Simulation summary

An O atom (bonded to 1 In, 1 Ga and 2 Zn; to 1 In, 1 Ga and 1 Zn without the defect; 2.58 Å from the defect) at an O vacancy holding one H (charge -1; as H on metal; the missing O was bonded to 1 Ga and 2 Zn; nearest metals Zn at 1.6 Å, Ga at 1.7 Å, Zn at 2.1 Å, Zn at 3.2 Å and Ga at 3.3 Å) in amorphous In-Ga-Zn oxide (In:Ga:Zn = 1:1:2) was studied in HSE06 on r2SCAN geometries (remark: such values missed their lab check; a learned potential made the glass; it may ionize in a larger cell; metals trap two of the electrons, and in HSE06 such forms are almost never as stable as charge +1; the sign means little, as η is near 1), where its ¹⁷O quadrupole coupling constant (C_Q) equals -3.28 MHz.
A Cl atom (bonded to W, and to Al of the surface; Cl-W 2.47 Å, Cl-surface Al 2.34 Å; one of 2 alike) of intact adsorbed WCl6 on pristine NiAl (110) facet (at a coverage of 1.08/nm²) was studied in RPBE ΔSCF on r2SCAN+rVV10 geometries (remark: its lab check passed, but had no case like this; partly dissociated, with a bond stretched by over 18%; may be in another magnetic state; at best metastable, as a reacted form is lower), where its Cl 2p3/2 core-level binding energy relative to E_F (calibrated against one experimental peak) equals 198.77 eV.
A Ga atom (neighbours O at 1.78, 1.82, 1.87 and 1.95 Å; nearest metal Ga at 2.75 Å; 2.37 Å from the defect) at an O vacancy (charge +2; the missing O was bonded to 1 In and 2 Ga; nearest metals Ga at 2.4 Å, In at 2.5 Å, Ga at 2.5 Å, Zn at 2.9 Å and Zn at 3.3 Å) in amorphous In-Ga-Zn-O (In:Ga:Zn = 1:3:2) was studied in HSE06 on r2SCAN geometries (remark: such values missed their lab check; a learned potential made the glass), where its C_Q(⁷¹Ga) equals 30.1 MHz and its asymmetry parameter of the nuclear quadrupole interaction equals 0.84.
A defect pair of O-site N and an O vacancy in rutile germanium dioxide (charge state -1, C1 symmetry) was studied in HSE06 at r2SCAN's lattice, where its average distance between the defect N atom and 3 neighboring Ge atoms equals 1.827 angstrom.
Within RPBE, an O₂Ge≡Ge• centre near the GeO2/Ge(001) interface, model 2 (1.1 Å into the amorphous GeO2 from interface 1, total charge 0, reaction: Ge-H + HF → Ge-F + H2) (remark: one path at one site in one model; not checked against measurements) is found to have an E_a (forward) of 1.62 eV, a reverse activation energy of 1.20 eV and a reaction energy, ΔE of 0.42 eV.
A defect pair of Ga-site Ca and a Ga self-interstitial in β-gallium oxide (lowest formation energy configuration for each q) was studied in r²SCAN (remark: not checked against measurements), where its relaxation volume ΔV_rel of the 0 charge state equals 32.1 Å³, its biaxial strain coefficient of the formation energy, (001) plane, tensile strain positive, charge state q = 0 equals -522 meV/% and its slope of defect formation energy vs. axial tensile strain, uniaxial stress in the [100] direction, q = 0 equals -155 meV/%.
the decomposition of surface-bound H2O2 to surface-bound OOH and H on Mo(110) with 8.9 coadsorbed Cl atoms per nm² (in-plane cell area 1.12 nm²) was studied in optB88-vdW//rev-vdW-DF2 (remark: the same calculation in rev-vdW-DF2 missed its lab check on clean surfaces' barriers; only an estimate, as no saddle converged; a reactant or product has no intact minimum; the clean surface's value is doubtful), where its transition-state energy relative to that on the clean surface, both referenced to the gas phase equals 1.65 eV.
Within r2SCAN+rVV10, Y-doped tetragonal HfO2 (P42/nmc, 6.25% cation substitution, 1.56% of O sites vacant for charge compensation) with dopants sequentially filling adjacent cation planes perpendicular to the b axis of the polar phase (no applied stress or strain, modeled with a Hf30Y2O63 cell) (remark: the tetragonal cell is distorted, and is tetragonal only on average; the cell is held, and may deform if free) is found to have a Z*(Y), mean of 3.96 e, a Z*(Hf), mean of 5.21 e and a Z*(O), mean of -2.61 e.
Within BEEF-vdW on rescaled rev-vdW-DF2 geometries, diffusion of subsurface Cl toward the Si-terminated TaSi2(10-12) surface (1.0 × 10¹⁴ Cl atoms/cm², migration from the most favorable site 2.15–4.3 Å deep to the most favorable one no deeper than 2.15 Å) (remark: not checked against measurements; metastable, as a structure with a displaced host atom lies over 1 eV lower; the saddle leads to a state with a displaced host atom; not the effective barrier, as the route passes a lower minimum that would trap the atom) is found to have an energy of the saddle point relative to the starting site, without zero-point energy of 0.00 eV.
Ga-site Ta in zinc-blende gallium arsenide (spin state with total moment 1 μB for defect charge +1 and 2 μB for defect charge 0) was studied in HSE (remark: from an extrapolated curve; such barriers missed their lab check, and real ones can be far lower), where its E_b,p (classical, CC diagram, q = 0 before capture) equals 0.62 eV.
the aqueous equilibrium [Sr(C2H5O7P2)(H2O)7]⁻ ⇌ [Sr(C2H4O7P2)(H2O)5]²⁻ + 2 H2O + H⁺ (ligand, in any protonation state: 1-hydroxyethane-1,1-diphosphonate) was studied in ωB97M-V/C-PCM//B3LYP-D4 with no outer waters and a literature proton hydration energy (remark: the same calculation in ωB97M-V/SMD missed its lab check), where its pKa (25 °C) equals 17.3.
Decohesion between adjacent (010) planes in hafnium oxide in Pca21 (polar orthorhombic structure, axes b < c < a, cut between atomic planes 0.71 Å apart, with O outermost on both sides) was studied in r2SCAN+rVV10 on r2SCAN geometries (remark: not checked against measurements), where its relaxed cleavage energy (sum over both faces, 1×1 cell) equals 4.64 J m-2, its unrelaxed work of separation (both surfaces combined) equals 6.35 J m-2 and its ideal cleavage strength (rigid separation, estimated at the opening where the r2SCAN stress peaks) equals 48.3 GPa.
B on C's site next to interstitial F in 4H-SiC in P63mc (4H polytype, charge +2, on the C site with 4 Si at 1.89 Å, atom: F with 1 B at 1.41 Å and 1 Si at 1.85 Å, part of the defect) was studied in r²SCAN, where its net Bader charge on F in the ground state equals -0.97 e.
the gas-phase protolysis Ru(OH)Cl(CO)3 + H2O → Ru(OH)2(CO)3 + HCl was studied in PBE0-D3(BJ)//ωB97X-D3(BJ) (remark: the same calculation in ωB97M-V missed its lab check on transition metals' reaction enthalpies), where its enthalpy of reaction at 298 K equals 89.2 kJ/mol.
Within ωB97M-V//r2SCAN+rVV10, the reaction Al* + DME(g) → Al(DME)* (DME = 1,2-dimethoxyethane) at a top Al atom (originally bonded to 6 F) on sixfold-coordinated site on the α-AlF3 (01-12) surface (surface area of 1.92 nm² per cell) (remark: not checked against measurements) is found to have a ligand-uptake reaction energy of -2.77 eV.
Within HSE, a defect pair of Zn-site Mg and Zn-site Sn in B4 zinc oxide (charge +1, spin 1/2, about Cs symmetry, nucleus: Mg with 4 O at 1.94 to 2.02 Å, part of the defect, 3.3 Å from the atom with the most spin) (remark: probably depends on the cell's size; the isotropic part lacks core polarization) is found to have an A_iso(²⁵Mg) of -2.92 MHz and a b(²⁵Mg) = (A∥ − a)/2 of -0.09 MHz.
Within PBEsol on r2SCAN geometries, Cu on Ti's site in amorphous TiSi (mean over sites) (remark: not checked against measurements; a learned potential made the glass; other atoms move most in some hops; some hops differ from the host atom's; sites were chosen for an easy hop of the host's atom) is found to have a vacancy-assisted diffusion activation energy measured from the Ti self-diffusion value (difference of migration barriers, less the binding to the vacancy) of -0.48 eV.
An ordered monolayer of the sulfonic acid C6H6O3S (R-SO3H → RSO3* + ½ H2, R = phenyl) on adsorbate-free RuAl(110) (surface density 3.19 molecules per nm², 2 in each cell) was studied in BEEF-vdW on rev-vdW-DF2 geometries (remark: not checked against measurements; r2SCAN+rVV10's magnetism here may be an artefact; a ring has leant over, and binds through its carbons), where its ΔE_rxn per molecule (vs uncoated surface + gas, negative if favourable) equals -1.19 eV.
Within transition-state theory on RPBE with r2SCAN+rVV10's prefactor, a Mn monomer on Ag(110) (remark: the same calculation in r2SCAN+rVV10 missed its lab check on barriers; only a scale, as the barrier is under 3 kT) is found to have a single-path hopping rate in the most favorable direction at 400 °C of 1.2e+11 s⁻¹.
Within rev-vdW-DF2, Ru(tmm)(CO)3 adsorbed on Ru(0001) precovered with 7.5 CO per nm² (1.59 nm² cell, tmm: trimethylenemethane) is found to have a nearest-neighbor distance from adsorbate Ru to surface Ru of 2.64 angstrom, a shortest C–Ru bond length between adsorbate and surface of 2.01 angstrom, a shortest H–Ru bond length between adsorbate and surface of 1.97 angstrom, a shortest O–Ru bond length between adsorbate and surface of 2.18 angstrom, an intra-adsorbate C–H bond length of 1.15 angstrom and a maximum Ru-C bond length within the adsorbate of 2.25 angstrom.
Within r²SCAN, the recoil ejection of OSiF2(OH) from the surface of α-cristobalite SiO2(101) (4.9 F/nm²) with 3.7 HF/nm² added (entire OSiF2(OH) fragment knocked perpendicularly away from the surface, initially held by 1 O–Si bond with its O atom 2.60 Å lower than the highest atom, lateral cell area 1.63 nm², 0 K) is found to have an avg. Bader charge (bonded Si neighbors, pre-kick) of 3.23 e.
Within r²SCAN, B on Mg's site next to a vacancy of O in MgO in Fm-3m (charge +2, Cs symmetry, atom: the defect's B, with 3 O and 3 Mg as neighbours) is found to have an Einstein wavenumber ν̃_E in the stiffest direction with the remaining atoms held fixed of 1014 cm^-1, a middle principal Einstein frequency of the atom with the rest of the lattice held fixed of 996 cm^-1 and an Einstein wavenumber along the softest principal axis (all other atoms fixed) of 639 cm^-1.
Within CCSD(T)//ωB97X-D3(BJ), the gas-phase dissociation Ti(iPr)Cl3 → Ti(iPr)Cl2 + Cl (remark: not checked against measurements; some of this molecule's thresholds have a large triples correction) is found to have an energy required to break the bond at T = 0 K of 4.42 eV.
Within DFT-LDA, wurtzite-structure AlN containing 12.5 at.% zinc and 12.5 at.% tin relative to total cations (σ = 0, Al36Zn6Sn6N48 SQS (one configuration), homogeneous P reversal, wurtzite → h-BN-like → inverted wurtzite) (remark: the same calculation in r2SCAN+rVV10 missed its lab check; real films switch at far lower fields) is found to have an intrinsic E_c from the steepest slope of the path (forward) of 27.9 MV/cm and an intrinsic E_c from the steepest slope of the path (backward) of 27.0 MV/cm.
monoclinic Hf0.5Zr0.5O2 of space group P21/c doped with Sc at a 6.25% cation-site fraction and H at a 3.12% anion-site fraction (fully relaxed Hf15Zr15Sc2O62H2 supercell, one special quasi-random structure) was studied in HSE06 on r2SCAN+rVV10 geometries (remark: not checked against measurements), where its highest occupied state relative to that of the ferroelectric Pca2_1 phase (anion alignment) equals -0.07 eV and its anion-aligned conduction band edge, with the polar Pca21 phase's conduction band edge as zero equals -0.21 eV.
the aqueous cleavage of the Si-O bond of SiF3-OSn(OH)3 (a cluster model of a silicate of Sn) by HF2⁻ (3 further explicit waters, etchant at 1 mol/L, an alternative to the lowest path found, associative path) was studied in r2SCAN-D4/SMD//B3LYP-D4 (remark: this method missed its lab check; the metal has fewer neighbors than in many solids, so may react far more easily than its film; the metal may hold too few waters; forms with a further bridge, which can be much lower, were left out), where its ΔG‡ at 25 °C (maximum rise in G from the reactants or any prior minimum) equals 44.4 kJ/mol.
Si-site Nb in beta-silicon nitride in P63/m (charge 0, spin 1/2, about Cs symmetry, nucleus: N with 2 Si at 1.71 Å and 1 Nb at 2.02 Å, 2.02 Å from the atom with the most spin) was studied in PBEsol on HSE06 geometries, where its isotropic hyperfine parameter A_iso of ¹⁴N equals -1.94 MHz, its ¹⁴N anisotropic hyperfine constant b (A∥ = a + 2b) equals 2.54 MHz, its ¹⁴N NQCC equals -1.42 MHz and its ∫(ρ↑ − ρ↓) dV over the atom's Voronoi cell equals 0.060 electrons.
A Zn atom (bonded to 5 O; to 4 O without the defect; 2.61 Å from the defect) at interstitial H (charge +1; as a hydroxyl; nearest metals Ga at 2.2 Å, Zn at 2.4 Å, Zn at 2.6 Å, Ga at 2.9 Å and In at 2.9 Å) in amorphous In-Ga-Zn-O (In:Ga:Zn = 2:1:3) was studied in r²SCAN (remark: not checked against measurements; a learned potential made the glass; without the cell's charged background, about 0.2 eV higher per unit of positive charge; with the core hole its sign may differ), where its initial-state zinc 1s core-electron binding energy minus its mean value in the film without defects equals -0.56 eV and its Zn 1s binding energy shift without final-state effects, relative to the same atom in the absence of the defect equals 0.09 eV.
The removal of one surface atom as Au(g) on S-adsorbed Au(100) (θ = 8.9 S/nm², initially adsorbate-free surface) (surface area of 1.34 nm² per cell) was studied in rev-vdW-DF2//r2SCAN+rVV10 (remark: not checked against measurements; a rebuilt layer, which a real surface needn't reach; an upper bound), where its ΔE_removal at the most favorable site found, with any ligands drawn from the surface equals 3.10 eV.
Ti(CH3)Cl3 + SiHCl3 → Ti(SiCl3)(CH3)Cl2 + HCl (silylation, gas phase) was studied in r2SCAN-D4//ωB97X-D3(BJ) (remark: not checked against measurements), where its enthalpy of reaction at 298 K equals 187.0 kJ/mol.
Within r2SCAN on r2SCAN+rVV10 geometries, a surface N atom (bonded to 4 Ta, and to Si of the adsorbate; 0.2 Å above the adsorbate-free surface's top heavy atom) beside intact adsorbed SiH(NMe2)3 on uncovered, distorted (100) face of TaN in its cubic phase (at a coverage of 0.65/nm²) (remark: the thin slab distorts; the surface is metastable, as it has a lower form) is found to have a N Bader charge (ground state) of -1.82 e and a q_Bader(N) with the core hole (hole charge included) of -1.52 e.
An ordered monolayer of the sulfonic acid C4H10O3S (R-SO3H → RSO3* + ½ H2, R = butyl) on clean tantalum (110) surface (surface density 5.21 molecules per nm², 2 in each cell) was studied in BEEF-vdW on rev-vdW-DF2 geometries (remark: this kind of calculation missed its lab check; such changes were mostly too negative), where its WF shift vs. uncoated substrate equals -2.59 eV.